Within DFT-PBEsol, SnGeSi10 [Cm] (-1.2% biaxial strain in the (001) plane) is found to have a longest Si–neighbour distance in the first coordination sphere of 2.533 angstrom and a (001) out-of-plane strain of 0.657 %. Within PBE+D3(BJ), RbIF2 [#166] is found to have an atomic volume of 25.4 Å³/atom. Pb5SSe4 [#71] (+3.6% uniaxial strain along [001]) was studied in mBJ, where its hole effective mass (harmonic mean over directions) equals 0.175 m0. Mg4Cd3S4Se3 [#160] (+1.2% biaxial strain in the (11-20) plane) was studied in DFT-PBEsol (remark: doubtful: the differences between the cells may be largely numerical noise or rounding), where its hole effective mass (harmonic mean over directions) equals 0.434 m0.